DFT results

Compound	Case	Method	Remark	Result
gaseous GeBr4	name: germanium tetrabromide	r2SCAN-D4//ωB97X-D3(BJ)	this method's mean absolute error is over its lab check's limit	vertical ionization energy 10.09 eV
gaseous Lu(OH)3	name: trihydroxolutetium	r2SCAN-D4//ωB97X-D3(BJ)	not checked against measurements	vertical ionization energy 9.41 eV; adiabatic ionization energy 9.38 eV; vertical electron affinity 0.31 eV; adiabatic electron affinity 0.57 eV; anion vertical detachment energy 0.73 eV
gaseous MoH(CO)4	name: tetracarbonylhydridomolybdenum	PBE0-D3(BJ)//ωB97X-D3(BJ)	not checked against measurements	vertical ionization energy 8.08 eV; adiabatic ionization energy 7.34 eV; vertical electron affinity 2.09 eV; adiabatic electron affinity 2.94 eV; anion vertical detachment energy 3.29 eV
gaseous MoCl4(PMe3)2	name: tetrachlorobis(trimethylphosphine)molybdenum	r2SCAN-D4//ωB97X-D3(BJ)	not checked against measurements	vertical ionization energy 7.34 eV; adiabatic ionization energy 7.04 eV; vertical electron affinity 2.14 eV; adiabatic electron affinity 2.52 eV; anion vertical detachment energy 2.65 eV
gaseous Hf(OtBu)3	name: tris(tert-butoxo)hafnium	ωB97M-V//ωB97X-D3(BJ)	not checked against measurements	vertical ionization energy 5.91 eV; adiabatic ionization energy 5.59 eV; vertical electron affinity 0.30 eV; adiabatic electron affinity 0.38 eV; anion vertical detachment energy 0.44 eV
gaseous BMe2I	name: iododimethylborane	CCSD(T)//ωB97X-D3(BJ)	-	vertical ionization energy 9.36 eV; adiabatic ionization energy 9.18 eV
gaseous Mo(O)H	name: hydridooxomolybdenum	PBE0-D3(BJ)//ωB97X-D3(BJ)	not checked against measurements	vertical ionization energy 8.14 eV; adiabatic ionization energy 7.96 eV; vertical electron affinity 0.94 eV
gaseous MoO2(NH2)2	name: diamidodioxomolybdenum	PBE0-D3(BJ)//ωB97X-D3(BJ)	not checked against measurements	vertical ionization energy 9.58 eV; adiabatic ionization energy 9.45 eV; adiabatic electron affinity 1.03 eV; anion vertical detachment energy 2.19 eV
gaseous NiFCl	name: chlorofluoronickel	r2SCAN-D4//ωB97X-D3(BJ)	not checked against measurements	vertical ionization energy 11.22 eV; vertical electron affinity 2.35 eV; adiabatic electron affinity 2.36 eV; anion vertical detachment energy 2.57 eV
gaseous Al(NCO)	name: (isocyanato)aluminium	ωB97M-V//ωB97X-D3(BJ)	not checked against measurements	vertical ionization energy 9.41 eV; adiabatic ionization energy 9.19 eV
gaseous SnH2Br2	name: dibromodihydridotin	B2GP-PLYP-D3(BJ)//ωB97X-D3(BJ)	not checked against measurements	vertical ionization energy 10.49 eV; adiabatic ionization energy 9.90 eV; vertical electron affinity 0.08 eV; adiabatic electron affinity 1.53 eV; anion vertical detachment energy 2.99 eV
gaseous Se(NMe2)(OH)	name: (dimethylamido)(hydroxo)selenium	PBE0-D3(BJ)//ωB97X-D3(BJ)	not checked against measurements	vertical ionization energy 8.54 eV; adiabatic ionization energy 7.61 eV; adiabatic electron affinity 0.32 eV; anion vertical detachment energy 1.92 eV
gaseous Fe(CO)3	name: tricarbonyliron	ωB97M-V//ωB97X-D3(BJ)	not checked against measurements	vertical ionization energy 7.28 eV
gaseous Sn(nBu)Cl3	name: butyltrichlorotin	B2GP-PLYP-D3(BJ)//ωB97X-D3(BJ)	not checked against measurements	vertical ionization energy 10.55 eV; adiabatic ionization energy 9.77 eV; vertical electron affinity 0.29 eV; adiabatic electron affinity 1.71 eV; anion vertical detachment energy 3.17 eV
gaseous CF3Br	name: bromotrifluoromethane	B2GP-PLYP-D3(BJ)//ωB97X-D3(BJ)	-	vertical ionization energy 11.77 eV
gaseous Ge(OMe)	name: methoxogermanium	r2SCAN-D4//ωB97X-D3(BJ)	not checked against measurements	vertical ionization energy 7.01 eV; adiabatic ionization energy 6.56 eV; vertical electron affinity 0.65 eV; adiabatic electron affinity 0.82 eV; anion vertical detachment energy 0.96 eV